Relaxed structures from a DFT study of S on P's site at the P core of the 30° Shockley partial in GaP (F-43m)

They can include metastable forms and reference structures, such as a clean host or a free molecule. Learned potentials proposed many of the starting structures, and made any amorphous part.

The defect in the dipole's cell (Ga288P287S, charge +1), relaxed in r2SCAN:
576
Lattice="20.6184 -18.908 0.9328 19.5518 18.908 -0.8187 0 0 15.4207" pbc="T T T"
P 12.016 9.047 -0.344
Ga 27.617 9.819 -0.273
P 16.534 5.898 -0.174
Ga 25.438 6.666 -0.196
P 18.74 9.033 -0.156
P 25.408 9.026 -0.2
Ga 14.261 9.825 -0.223
Ga 20.967 9.814 -0.15
P 14.287 12.19 -0.198
P 21.068 2.741 -0.067
Ga 16.601 3.543 -0.11
Ga 23.286 3.527 -0.092
P 23.221 5.886 -0.145
Ga 18.766 6.675 -0.143
P 20.968 12.175 -0.117
Ga 16.529 12.971 -0.125
Ga 23.186 12.957 -0.141
P 23.211 15.318 -0.072
Ga 21.18 0.383 0.044
P 16.593 15.331 -0.042
Ga 18.833 16.134 -0.016
P 12.472 -0.434 0.143
Ga 14.631 0.404 0.054
Ga 25.828 -2.747 0.229
Ga 12.502 -2.793 0.283
P 28.169 -6.67 0.388
P 30.427 -3.449 0.388
Ga 10.306 -6.074 0.463
Ga 30.409 -5.835 0.48
P 10.365 -3.756 0.468
P 8.065 -6.744 0.577
Ga 5.855 -2.781 0.701
Ga 32.695 -2.702 0.827
P 5.904 -0.407 0.829
Ga 3.752 0.429 0.932
P 39.644 -0.406 1.062
Ga 37.439 0.396 1.119
P 32.869 -0.356 1.229
P 4.057 2.776 1.156
Ga 6.324 3.549 1.221
P 6.384 5.909 1.319
Ga 33.164 3.6 1.441
P 33.2 5.952 1.477
Ga 8.638 6.666 1.5
P 9.215 -0.599 1.619
P 10.986 2.701 1.626
P 30.953 2.885 1.608
Ga 28.757 6.723 1.611
P 28.742 9.072 1.632
Ga 10.895 9.862 1.559
Ga 13.215 3.536 1.734
P 13.162 5.895 1.659
P 26.558 5.899 1.723
Ga 15.402 6.68 1.739
P 15.386 9.041 1.717
Ga 24.298 9.807 1.737
P 17.724 2.748 1.841
P 24.405 2.745 1.839
Ga 19.95 3.53 1.85
Ga 26.615 3.535 1.776
P 19.884 5.888 1.792
Ga 22.108 6.668 1.783
P 22.078 9.028 1.773
Ga 17.623 9.821 1.77
P 17.638 12.182 1.804
P 24.292 12.167 1.767
Ga 19.867 12.969 1.822
P 28.887 -0.393 1.882
Ga 24.535 0.386 1.936
P 19.92 15.331 1.903
Ga 22.143 16.132 1.888
P 15.65 -0.398 2.033
P 22.321 -0.404 1.972
Ga 11.306 0.383 1.999
Ga 17.863 0.395 1.991
P 18.011 -16.143 2.121
Ga 20.232 -15.343 2.09
P 20.229 -3.544 2.103
Ga 15.781 -2.755 2.132
Ga 22.456 -2.761 2.107
P 20.296 -12.983 2.165
Ga 15.863 -12.185 2.221
Ga 22.526 -12.195 2.175
P 15.868 -9.826 2.245
P 22.549 -9.834 2.202
Ga 24.785 -9.051 2.245
Ga 18.089 -9.045 2.202
P 18.066 -6.685 2.186
P 24.778 -6.689 2.219
Ga 20.291 -5.902 2.17
P 13.575 -3.561 2.22
P 26.973 -3.536 2.198
Ga 29.206 -2.711 2.239
Ga 30.94 0.626 2.241
Ga 13.613 -5.922 2.262
Ga 27.015 -5.897 2.289
Ga 9.186 -2.887 2.316
P 29.28 -9.863 2.391
Ga 11.417 -9.083 2.373
P 11.406 -6.729 2.403
P 31.534 -6.666 2.443
Ga 6.95 -5.963 2.518
P 6.975 -3.61 2.565
Ga 7.21 0.399 2.637
Ga 33.787 -5.91 2.652
P 33.841 -3.549 2.736
Ga 36.106 -2.777 2.828
P 2.733 -0.407 2.865
Ga 0.533 0.405 2.92
P 36.339 -0.418 3.029
Ga 34.145 0.361 3.126
P 7.498 2.715 3.134
P 34.248 2.753 3.326
Ga 32.096 6.716 3.425
Ga 9.777 3.452 3.478
Ga 29.885 3.691 3.547
P 9.774 5.838 3.459
P 29.857 6.016 3.539
P 12.016 9.045 3.513
Ga 12.014 6.668 3.562
Ga 14.259 9.829 3.633
Ga 27.629 9.828 3.577
P 14.35 2.745 3.703
P 27.726 2.754 3.696
Ga 16.59 3.532 3.749
P 16.528 5.891 3.682
P 23.228 5.889 3.708
Ga 18.762 6.672 3.713
Ga 25.445 6.677 3.655
P 18.741 9.033 3.699
P 25.415 9.037 3.653
Ga 20.969 9.817 3.705
P 14.28 12.196 3.66
P 20.98 12.18 3.738
Ga 16.522 12.972 3.734
Ga 23.201 12.968 3.711
Ga 27.801 0.37 3.825
P 21.074 2.744 3.786
Ga 23.29 3.529 3.761
P 16.579 15.332 3.824
P 23.259 15.334 3.782
Ga 18.817 16.131 3.845
P 19.003 -0.401 3.909
P 25.604 -0.406 3.903
Ga 14.477 0.397 3.93
Ga 21.211 0.387 3.89
P 21.332 -16.137 4.012
Ga 23.568 -15.337 4.024
Ga 19.117 -2.758 4.024
P 12.231 -0.415 4.04
Ga 16.903 -15.35 4.066
P 16.961 -12.984 4.133
P 23.64 -12.978 4.106
Ga 19.183 -12.195 4.1
P 19.198 -9.832 4.127
Ga 21.427 -9.048 4.126
P 21.41 -6.688 4.107
Ga 16.955 -5.906 4.115
Ga 23.643 -5.908 4.131
P 16.902 -3.548 4.054
P 23.585 -3.549 4.058
Ga 12.442 -2.767 4.134
Ga 25.817 -2.756 4.092
Ga 25.881 -12.196 4.169
P 25.916 -9.831 4.187
Ga 14.759 -9.054 4.183
P 14.739 -6.697 4.173
P 28.172 -6.666 4.242
P 30.442 -3.445 4.238
P 12.547 -9.847 4.267
Ga 28.16 -9.043 4.292
Ga 10.257 -5.905 4.316
Ga 30.414 -5.832 4.333
P 10.226 -3.511 4.33
P 8.06 -6.722 4.426
Ga 5.933 -2.786 4.541
P 6.189 -0.421 4.638
Ga 32.732 -2.734 4.669
Ga 31.009 0.622 4.722
Ga 3.938 0.401 4.754
P 39.581 -0.408 4.934
Ga 37.379 0.398 5.003
P 4.089 2.762 5.001
P 33.061 -0.413 5.074
Ga 6.343 3.537 5.059
P 6.394 5.901 5.162
Ga 33.185 3.606 5.277
P 33.208 5.956 5.333
Ga 8.642 6.667 5.348
P 30.988 2.869 5.425
Ga 10.895 9.864 5.413
P 10.942 2.676 5.505
P 13.15 5.878 5.518
Ga 28.752 6.73 5.489
P 28.74 9.077 5.493
Ga 13.195 3.512 5.597
Ga 26.606 3.539 5.612
P 19.886 5.888 5.646
P 26.554 5.902 5.578
Ga 15.394 6.671 5.594
Ga 22.11 6.667 5.635
P 15.383 9.034 5.571
P 22.077 9.026 5.628
Ga 17.621 9.817 5.623
Ga 24.297 9.803 5.591
P 24.287 12.161 5.626
P 29.065 -0.342 5.727
P 17.729 2.748 5.692
P 24.398 2.745 5.695
Ga 19.954 3.53 5.702
P 17.64 12.178 5.656
Ga 19.87 12.969 5.673
Ga 22.156 16.137 5.728
P 15.672 -0.403 5.828
P 22.299 -0.407 5.843
Ga 17.879 0.394 5.811
Ga 24.504 0.385 5.817
P 19.931 15.331 5.75
Ga 20.222 -15.341 5.948
P 17.997 -16.141 5.98
P 20.291 -12.98 6.02
Ga 22.521 -12.188 6.031
P 18.066 -6.685 6.045
Ga 20.29 -5.903 6.029
P 13.58 -3.568 6.036
P 20.228 -3.545 5.967
P 26.995 -3.519 6.05
Ga 15.785 -2.759 5.968
Ga 22.453 -2.762 5.968
Ga 11.176 0.372 6.042
Ga 15.869 -12.182 6.076
P 15.87 -9.825 6.103
P 22.55 -9.827 6.057
Ga 18.09 -9.044 6.06
Ga 24.787 -9.044 6.102
P 24.785 -6.681 6.074
Ga 13.618 -5.927 6.1
Ga 27.025 -5.885 6.142
Ga 29.235 -2.679 6.087
P 29.281 -9.863 6.244
Ga 11.417 -9.086 6.192
P 11.409 -6.734 6.187
P 31.532 -6.665 6.3
Ga 6.945 -5.975 6.375
Ga 9.155 -2.885 6.377
Ga 33.782 -5.908 6.517
P 6.952 -3.626 6.459
P 33.828 -3.545 6.614
Ga 36.088 -2.766 6.694
P 2.766 -0.4 6.653
Ga 0.559 0.405 6.726
Ga 7.081 0.416 6.689
P 36.27 -0.402 6.926
Ga 34.058 0.419 7.048
P 7.46 2.742 7.012
P 9.156 -0.595 7.069
P 34.236 2.785 7.192
Ga 9.752 3.472 7.343
P 9.766 5.851 7.317
Ga 32.088 6.721 7.278
Ga 29.893 3.588 7.382
P 29.872 5.948 7.384
Ga 12.01 6.671 7.417
P 12.016 9.047 7.367
Ga 27.617 9.819 7.431
P 27.709 2.771 7.541
P 16.534 5.898 7.536
Ga 25.439 6.666 7.513
P 25.409 9.026 7.509
Ga 14.261 9.825 7.487
P 14.287 12.19 7.513
Ga 27.879 0.418 7.619
P 14.374 2.745 7.555
P 21.069 2.741 7.644
Ga 16.601 3.543 7.599
Ga 23.287 3.527 7.618
P 23.221 5.886 7.565
Ga 18.767 6.675 7.567
P 18.74 9.034 7.555
Ga 20.967 9.814 7.56
P 20.97 12.175 7.595
Ga 16.529 12.971 7.585
Ga 23.188 12.959 7.565
P 23.222 15.319 7.645
P 25.665 -0.394 7.729
P 16.594 15.331 7.668
Ga 18.833 16.134 7.694
P 12.475 -0.436 7.847
P 18.964 -0.4 7.772
Ga 14.633 0.404 7.759
Ga 21.181 0.384 7.755
P 21.34 -16.138 7.857
Ga 16.903 -15.346 7.928
Ga 23.577 -15.34 7.866
P 16.882 -3.545 7.912
P 23.596 -3.543 7.912
Ga 19.103 -2.756 7.882
Ga 25.828 -2.747 7.939
P 16.961 -12.982 7.99
P 23.643 -12.981 7.952
Ga 19.183 -12.195 7.957
Ga 25.887 -12.205 8.017
P 19.202 -9.832 7.982
P 25.916 -9.837 8.039
Ga 14.751 -9.054 8.039
Ga 21.43 -9.047 7.982
P 14.726 -6.693 8.028
P 21.416 -6.686 7.962
Ga 16.947 -5.904 7.971
Ga 23.649 -5.903 7.985
Ga 12.504 -2.796 7.972
P 12.528 -9.826 8.121
Ga 28.159 -9.047 8.146
P 28.169 -6.67 8.098
Ga 10.308 -6.073 8.15
P 30.427 -3.449 8.098
Ga 30.409 -5.835 8.19
P 10.365 -3.756 8.16
P 8.066 -6.744 8.276
Ga 5.87 -2.783 8.401
Ga 32.695 -2.702 8.536
P 5.907 -0.408 8.538
Ga 3.754 0.428 8.641
P 39.644 -0.406 8.771
Ga 37.439 0.396 8.829
P 32.869 -0.356 8.939
P 4.058 2.775 8.866
Ga 6.324 3.55 8.928
P 6.383 5.909 9.029
Ga 33.164 3.6 9.151
P 33.2 5.951 9.187
Ga 8.637 6.667 9.21
P 9.214 -0.584 9.335
P 10.985 2.704 9.335
P 30.953 2.885 9.319
Ga 28.758 6.721 9.32
P 28.742 9.072 9.34
Ga 10.895 9.862 9.269
Ga 13.216 3.536 9.442
P 13.162 5.895 9.369
P 26.558 5.899 9.432
Ga 15.402 6.68 9.449
P 15.386 9.04 9.428
Ga 24.299 9.807 9.445
P 24.405 2.745 9.549
Ga 26.615 3.535 9.486
P 19.884 5.888 9.503
Ga 22.108 6.669 9.493
P 22.079 9.029 9.484
Ga 17.622 9.821 9.48
P 17.638 12.182 9.515
P 24.294 12.168 9.476
Ga 19.867 12.969 9.532
P 28.887 -0.392 9.592
Ga 24.536 0.386 9.646
P 17.723 2.747 9.551
Ga 19.949 3.53 9.56
P 19.919 15.331 9.614
Ga 22.141 16.134 9.595
P 15.649 -0.399 9.741
P 22.322 -0.404 9.683
Ga 11.311 0.389 9.694
Ga 17.865 0.394 9.701
P 18.011 -16.143 9.831
Ga 20.232 -15.344 9.799
P 20.232 -3.544 9.816
Ga 15.787 -2.754 9.842
Ga 22.459 -2.76 9.819
P 20.296 -12.983 9.874
Ga 15.864 -12.186 9.931
Ga 22.526 -12.195 9.885
P 22.55 -9.834 9.912
Ga 18.091 -9.047 9.912
P 18.069 -6.687 9.895
P 24.778 -6.689 9.929
Ga 20.294 -5.903 9.881
P 13.57 -3.571 9.917
P 26.973 -3.536 9.908
Ga 29.206 -2.711 9.949
P 15.869 -9.828 9.954
Ga 24.785 -9.051 9.955
Ga 13.629 -5.932 9.972
Ga 27.015 -5.897 9.999
Ga 9.161 -2.882 9.951
Ga 30.941 0.626 9.951
P 29.28 -9.863 10.102
Ga 11.419 -9.093 10.08
P 11.415 -6.728 10.093
P 31.534 -6.666 10.153
Ga 6.952 -5.969 10.21
P 6.98 -3.614 10.29
Ga 7.2 0.405 10.347
Ga 33.786 -5.91 10.362
P 33.84 -3.549 10.446
Ga 36.104 -2.777 10.537
P 2.731 -0.406 10.573
Ga 0.531 0.405 10.629
P 36.339 -0.418 10.739
Ga 34.145 0.361 10.836
P 7.496 2.717 10.845
P 34.249 2.753 11.036
Ga 32.097 6.713 11.135
Ga 9.776 3.452 11.188
P 9.774 5.838 11.17
P 29.857 6.017 11.249
P 12.015 9.045 11.223
Ga 29.886 3.691 11.258
Ga 12.013 6.667 11.272
Ga 14.258 9.829 11.344
Ga 27.634 9.82 11.286
P 14.344 2.738 11.414
P 27.726 2.755 11.407
P 16.526 5.886 11.392
P 23.229 5.89 11.419
Ga 18.761 6.67 11.423
Ga 25.447 6.677 11.366
P 18.74 9.031 11.409
P 25.416 9.04 11.363
Ga 20.968 9.816 11.415
P 14.279 12.196 11.371
P 20.98 12.18 11.448
Ga 16.521 12.971 11.444
Ga 23.202 12.968 11.42
Ga 27.802 0.371 11.536
P 21.075 2.744 11.496
Ga 16.588 3.527 11.459
Ga 23.29 3.529 11.471
P 16.576 15.332 11.534
P 23.254 15.334 11.491
P 19.003 -0.401 11.62
P 25.604 -0.406 11.613
Ga 14.48 0.391 11.64
Ga 21.212 0.387 11.601
Ga 18.813 16.132 11.554
P 21.332 -16.137 11.722
Ga 23.567 -15.336 11.733
Ga 19.118 -2.758 11.735
P 12.212 -0.417 11.749
Ga 16.903 -15.35 11.776
P 16.962 -12.985 11.843
P 23.64 -12.978 11.816
Ga 19.183 -12.196 11.81
P 19.199 -9.833 11.837
Ga 21.428 -9.049 11.836
P 21.411 -6.688 11.817
Ga 16.962 -5.908 11.825
Ga 23.644 -5.908 11.842
P 16.901 -3.55 11.765
P 23.587 -3.549 11.769
Ga 25.818 -2.756 11.802
Ga 12.504 -2.744 11.834
Ga 25.881 -12.196 11.879
P 25.915 -9.83 11.897
Ga 14.763 -9.06 11.894
P 14.745 -6.702 11.884
P 30.442 -3.445 11.949
P 12.548 -9.847 11.977
Ga 28.16 -9.043 12.003
P 28.172 -6.666 11.952
Ga 10.269 -6.02 12.023
Ga 30.414 -5.832 12.043
S 10.214 -3.516 12.038
P 8.05 -6.715 12.136
Ga 5.919 -2.771 12.249
P 6.181 -0.413 12.348
Ga 32.732 -2.733 12.379
Ga 31.01 0.622 12.433
Ga 3.928 0.405 12.464
P 39.579 -0.407 12.644
Ga 37.378 0.398 12.713
P 4.087 2.764 12.712
P 33.061 -0.413 12.784
Ga 6.342 3.539 12.77
P 6.393 5.903 12.873
Ga 33.185 3.605 12.987
P 33.208 5.955 13.044
P 30.989 2.869 13.136
Ga 8.642 6.667 13.059
Ga 10.895 9.864 13.123
P 10.942 2.677 13.216
P 13.15 5.877 13.229
Ga 28.753 6.729 13.2
P 28.74 9.078 13.206
Ga 13.196 3.512 13.311
Ga 26.606 3.539 13.322
P 26.554 5.903 13.288
Ga 15.394 6.67 13.304
Ga 22.109 6.666 13.346
P 15.383 9.033 13.281
P 22.077 9.025 13.338
Ga 17.621 9.816 13.333
Ga 24.296 9.801 13.303
P 24.285 12.159 13.337
P 29.065 -0.342 13.438
P 17.727 2.747 13.403
P 24.398 2.745 13.405
Ga 19.953 3.529 13.413
P 19.885 5.887 13.356
P 17.639 12.178 13.365
Ga 19.869 12.968 13.383
Ga 22.147 16.139 13.437
P 15.669 -0.404 13.54
Ga 17.879 0.393 13.521
Ga 24.504 0.386 13.527
P 19.925 15.33 13.458
P 22.3 -0.407 13.553
P 17.997 -16.141 13.691
Ga 20.221 -15.341 13.658
P 20.291 -12.98 13.731
Ga 22.521 -12.188 13.742
Ga 20.292 -5.904 13.74
P 20.229 -3.545 13.677
Ga 15.779 -2.759 13.675
Ga 22.454 -2.762 13.678
Ga 15.87 -12.183 13.786
P 15.871 -9.826 13.815
P 22.55 -9.828 13.767
Ga 18.092 -9.045 13.771
Ga 24.787 -9.044 13.813
P 18.067 -6.686 13.757
P 24.785 -6.681 13.784
Ga 13.632 -5.935 13.81
P 13.56 -3.574 13.753
P 26.995 -3.519 13.76
Ga 29.235 -2.679 13.797
Ga 11.18 0.379 13.761
Ga 11.419 -9.095 13.905
P 11.418 -6.731 13.917
Ga 27.025 -5.884 13.853
P 29.281 -9.863 13.954
P 31.531 -6.665 14.01
Ga 6.943 -5.985 14.1
Ga 33.782 -5.908 14.228
P 6.929 -3.634 14.158
Ga 9.104 -2.872 14.189
P 33.827 -3.545 14.324
Ga 36.088 -2.766 14.405
P 2.763 -0.399 14.364
Ga 0.556 0.406 14.437
Ga 7.066 0.423 14.4
P 36.269 -0.402 14.637
P 7.459 2.745 14.723
P 9.151 -0.572 14.773
Ga 34.058 0.419 14.759
P 34.236 2.785 14.903
P 9.766 5.85 15.027
Ga 32.088 6.721 14.988
Ga 9.755 3.471 15.06
Ga 29.893 3.588 15.092
P 29.872 5.949 15.095
Ga 12.01 6.67 15.128
Ga 27.879 0.418 15.329
P 14.374 2.746 15.267
P 27.709 2.772 15.252
P 25.665 -0.394 15.44
P 18.962 -0.4 15.482
P 21.339 -16.137 15.568
Ga 16.902 -15.346 15.639
Ga 23.575 -15.339 15.577
P 16.876 -3.544 15.619
P 23.596 -3.543 15.622
Ga 19.099 -2.756 15.588
P 16.962 -12.982 15.702
P 23.643 -12.98 15.663
Ga 19.183 -12.195 15.668
Ga 25.886 -12.205 15.728
P 19.202 -9.832 15.694
P 25.916 -9.837 15.75
Ga 14.75 -9.053 15.75
Ga 21.43 -9.047 15.693
P 14.725 -6.691 15.744
P 21.416 -6.686 15.673
Ga 16.946 -5.904 15.682
Ga 23.649 -5.903 15.696
P 12.527 -9.825 15.835
Ga 28.159 -9.048 15.857
